First-principles data

r2SCAN run on CuAl2O4 (space group Fd-3m), neutral O vacancy, 28-atom cell finished: mean outward shift of the defect site's first shell of neighbours = 0.217 Å, largest shift of a host atom = 0.260 Å
PBEsol run on Hg3ZrS2Cl6 (space group P21/c), neutral Cl-on-S antisite, 48-atom cell finished: mean outward shift of the defect site's first shell of neighbours = 0.163 Å, largest shift of a host atom = 0.594 Å